First-principles data

Crystal  Symmetry  Functional  Heat of formation [eV atom⁻¹]
CaGe2O5  #64  r²SCAN+rVV10  -2.26
Sr4Ba3O7  #166  r²SCAN+rVV10  -2.93